Computed values

1. Hf$_{6}$RuZn (I4/mmm): r²SCAN intraband plasma frequency 2.94 eV, rms Fermi velocity ⟨v_F²⟩^(1/2) 3.15 ×10⁵ m/s, product of electrical resistivity ρ and carrier mean free path λ 19.2 ×10⁻¹⁶ Ω m², lowest Drude plasma frequency 2.83 eV, Drude plasma energy (maximum over directions) 2.99 eV, resistivity × MFP along the best axis 18.1 ×10⁻¹⁶ Ω m²
2. V$_{2}$CTe$_{2}$ (R$\bar{3}$m): r2SCAN+rVV10 per-atom electron population of the occupied Te(5p) states 4.2, E$_{F}$-referenced center of mass of the occupied Te 5p partial DOS -3.54 eV
3. ScTaO$_{4}$ (C2/c): r²SCAN hydrostatic pressure coefficient of the energy gap 0.1 meV/GPa, theoretical volumetric deformation potential of the energy gap -0.01 eV, theoretical derivative of the smallest direct gap with respect to ln V 0.25 eV, bulk modulus of elasticity 163 GPa
4. V$_{3}$Zn$_{2}$C (P4$_{1}$32): r²SCAN NN V–C separation 2.05 Å, minimum Zn–Zn interatomic distance 2.43 Å